Formula, System, Functional, Remark, Core-level C 1s binding-energy shift (relative to C bonded to 2 H and 2 C in gaseous Ru(chd)(CO)3) [eV]
"silanol-terminated SiO2 (α-cristobalite, (101) face) with 4.9 single ≡Si–OH sites per nm²", "C atom (in C8H8O2Ru; bonded to 2 H and 2 C; one of 2 alike) of the adsorbed product of the step Ru(chd)(CO)3 → Ru(chd)(CO)2* + CO (chd = 1,3-cyclohexadiene), at a coverage of 0.61/nm²", PBEsol ΔSCF on r²SCAN+rVV10 geometries, not checked against measurements; the product may have lower forms, -0.58